First-principles data

| Formula | Symmetry | Case | Method | Remark | Result |
|---|---|---|---|---|---|
| HfZrO4 | Pc | Si on Hf's site next to a vacancy of Zr, polar orthorhombic phase, Hf and Zr in alternate (001) planes, charge -4, C1 symmetry, local vibrational mode: the highest of 4, mainly a stretch of O-Si | DFT-r2SCAN | its lab check passed, but had no case like this | ²⁸Si→³⁰Si isotope shift of the harmonic frequency for the defect's Si atom -12.3 cm⁻¹; Δω<sub>harm</sub> (¹⁶O → ¹⁸O at an O site 1.58 Å from the defect Si) -34.4 cm⁻¹ |
| 4H-silicon carbide | - | Sc-C pair (Sc<sub>Si</sub>–C<sub>i</sub>), 4H polytype, charge -1, Cs symmetry, local vibrational mode: the 2nd highest of 3, mainly a stretch of Si-C | DFT-r2SCAN | may lie within the host's longitudinal optical band | change in harmonic wavenumber when the defect's carbon-12 atom is replaced by carbon-13 -13.3 cm⁻¹ |
| alpha-alumina | R-3c | C-Ca pair (CO–CaAl), charge +1, C1 symmetry, local vibrational mode: the 2nd highest of 2 | DFT-r2SCAN | its lab check passed, but had no case like this | change in harmonic wavenumber when the defect's carbon-12 atom is replaced by carbon-13 -18.1 cm⁻¹; Δω<sub>harm</sub> (¹⁶O → ¹⁸O at an O site 1.50 Å from the defect C) -11.7 cm⁻¹ |
| diamond cubic Si | Fd-3m | C on Si's site next to interstitial F, charge -1, Cs but nearly C2v symmetry, local vibrational mode: the 3rd highest of 3 | DFT-r2SCAN | less sure, as it changed much in a smaller cell | change in harmonic wavenumber when the defect's carbon-12 atom is replaced by carbon-13 -13.0 cm⁻¹ |
| α-quartz SiO2 | P3221 | C on O's site next to interstitial K, charge 0, C1 symmetry, local vibrational mode: the 2nd highest of 2, in a phonon gap | DFT-r2SCAN | its lab check passed, but had no case like this; may lie within the host's longitudinal optical band | change in harmonic wavenumber when the defect's carbon-12 atom is replaced by carbon-13 -23.1 cm⁻¹; change in harmonic wavenumber when one silicon-28 atom 1.84 Å from the defect's carbon is replaced by silicon-30 -4.2 cm⁻¹ |
| InGaZnO4 | P2/m | N on O's site next to Si on Ga's site, Ga and Zn ordered in rows, charge +1, C1 symmetry, local vibrational mode: the 2nd highest of 4, shared by the defect's N and Si | DFT-r2SCAN | its lab check passed, but had no case like this | ²⁸Si→³⁰Si isotope shift of the harmonic frequency for the defect's Si atom -11.1 cm⁻¹; harmonic wavenumber shift Δν for ¹⁵N-for-¹⁴N substitution at the defect's nitrogen atom -6.5 cm⁻¹; Δω<sub>harm</sub> (¹⁶O → ¹⁸O at an O site 1.67 Å from the defect Si) -10.2 cm⁻¹ |
| beta-silicon nitride | P6<sub>3</sub>/m | C-Hf pair (CSi–HfSi), charge -2, C1 symmetry, local vibrational mode: the 2nd highest of 2, mainly a stretch of N-C | DFT-r2SCAN | - | change in harmonic wavenumber when the defect's carbon-12 atom is replaced by carbon-13 -24.0 cm⁻¹; harmonic ¹⁴N → ¹⁵N isotope shift for an N atom 1.38 Å from the defect C atom -15.3 cm⁻¹ |
| wurtzite gallium nitride | P6<sub>3</sub>mc | H-H pair (H<sub>i</sub>–H<sub>i</sub>), charge 0, C3v symmetry, local vibrational mode: the highest of 3, mainly a stretch of H-H | DFT-r2SCAN | - | harmonic isotopic wavenumber shift for H → D substitution at both H sites of the defect -1296.3 cm⁻¹; harmonic H/D frequency ratio with both H atoms of the defect replaced by D 1.414 |
| bixbyite indium oxide | - | N-Si pair (NO–SiIn), charge 0, C1 symmetry, local vibrational mode: the 6th highest of 7 found about its light atoms, in a phonon gap | DFT-r2SCAN | its lab check passed, but had no case like this; the structure may be metastable in r2SCAN | harmonic wavenumber shift Δν for ¹⁵N-for-¹⁴N substitution at the defect's nitrogen atom -0.4 cm⁻¹; ²⁸Si→³⁰Si isotope shift of the harmonic frequency for the defect's Si atom -1.2 cm⁻¹; Δω<sub>harm</sub> (¹⁶O → ¹⁸O at an O site 1.72 Å from the defect Si) -3.8 cm⁻¹ |
| baddeleyite (zirconia) | - | N-N pair (NO–NO), charge +3, at a 3-fold site of O, C1 symmetry, local vibrational mode: the only one, mainly a stretch of N-N | DFT-r2SCAN | its lab check passed, but had no case like this | change in harmonic vibrational wavenumber upon ¹⁵N labeling of both ¹⁴N atoms in the defect -64.1 cm⁻¹ |
| Si2N2O | Cmc21 | P on Si's site next to interstitial H, charge -2, C1 symmetry, local vibrational mode: the highest of 2, mainly a stretch of N-H | DFT-r2SCAN | may depend on the cell's size and k-points; rough, as the stretch pulls hard on its neighbours | Δω<sub>harm</sub> (H→D at the defect) -665.2 cm⁻¹; H/D wavenumber ratio in the harmonic approximation on deuteration of the defect 1.352; harmonic ¹⁴N → ¹⁵N isotope shift for an N atom 1.07 Å from the defect H atom -7.0 cm⁻¹ |
| bixbyite yttrium oxide | - | Si-vacancy pair (SiY–VY), charge -2, C1 symmetry, local vibrational mode: the 2nd highest of 4, mainly a stretch of O-Si | DFT-r2SCAN | its lab check passed, but had no case like this | ²⁸Si→³⁰Si isotope shift of the harmonic frequency for the defect's Si atom -8.5 cm⁻¹; Δω<sub>harm</sub> (¹⁶O → ¹⁸O at an O site 1.69 Å from the defect Si) -16.8 cm⁻¹ |
| beta-gallium oxide | C2/m | Si-on-Ga substitution (SiGa), charge +1, at a 4-fold site of Ga, Cs symmetry, local vibrational mode: the 4th highest of 4, mostly of atoms other than the defect's Si | DFT-r2SCAN | its lab check passed, but had no case like this; may lie within the host's longitudinal optical band | ²⁸Si→³⁰Si isotope shift of the harmonic frequency for the defect's Si atom -1.1 cm⁻¹ |
| wurtzite ZnO | P63mc | C on O's site, charge -1, Cs symmetry, local vibrational mode: the 2nd highest of 3, mainly a stretch of Zn-C | DFT-r2SCAN | its lab check passed, but had no case like this; may lie within the host's longitudinal optical band | change in harmonic wavenumber when the defect's carbon-12 atom is replaced by carbon-13 -18.6 cm⁻¹ |
| zincblende gallium arsenide | - | As-C pair (AsGa–CAs), charge -1, C3v symmetry, local vibrational mode: the highest of 2, 2-fold degenerate | DFT-r2SCAN | the cell may be too small | change in harmonic wavenumber when the defect's carbon-12 atom is replaced by carbon-13 -19.7 cm⁻¹ |
| monoclinic hafnium oxide | P2<sub>1</sub>/c | C-Ti pair (CO–TiHf), charge +4, at a 3-fold site of O, C1 symmetry, local vibrational mode: the 3rd highest of 3 | DFT-r2SCAN | its lab check passed, but had no case like this; may lie within the host's longitudinal optical band | change in harmonic wavenumber when the defect's carbon-12 atom is replaced by carbon-13 -4.2 cm⁻¹ |
| 2H-molybdenum disulfide | P6<sub>3</sub>/mmc | F-H pair (F<sub>S</sub>–H<sub>i</sub>), 2H polytype, at the measured lattice, charge 0, Cs symmetry, local vibrational mode: the 3rd highest of 3, a bend or wag of H across its bonds to Mo and F | DFT-r2SCAN | - | Δω<sub>harm</sub> (H→D at the defect) -159.6 cm⁻¹; H/D wavenumber ratio in the harmonic approximation on deuteration of the defect 1.317 |
| zincblende boron arsenide | - | H-H pair (H<sub>i</sub>–H<sub>i</sub>), charge 0, C3v symmetry, local vibrational mode: the 6th highest of 6, mostly of atoms other than the defect's H and H, in a phonon gap | DFT-r2SCAN | its lab check passed, but had no case like this; the cell may be too small | harmonic isotopic wavenumber shift for H → D substitution at both H sites of the defect -14.2 cm⁻¹; harmonic H/D frequency ratio with both H atoms of the defect replaced by D 1.032; harmonic isotope shift for ¹¹B → ¹⁰B at a B atom 1.18 Å from the defect's H 19.0 cm⁻¹ |
| A-lanthanum oxide | - | Ge-N pair (GeLa–NO), charge +2, at a 4-fold site of O, C1 symmetry, local vibrational mode: the 2nd highest of 3 found about its light atoms | DFT-r2SCAN | its lab check passed, but had no case like this; further local modes may be missing | harmonic wavenumber shift Δν for ¹⁵N-for-¹⁴N substitution at the defect's nitrogen atom -2.5 cm⁻¹ |
| wurtzite BeO | P63mc | B on Be's site next to interstitial H, charge -2, C1 symmetry, local vibrational mode: the highest of 3, mainly a stretch of B-H | DFT-r2SCAN | - | Δω<sub>harm</sub> (H→D at the defect) -800.1 cm⁻¹; H/D wavenumber ratio in the harmonic approximation on deuteration of the defect 1.361; ¹¹B→¹⁰B isotope shift of the harmonic frequency for the defect's B atom 11.2 cm⁻¹ |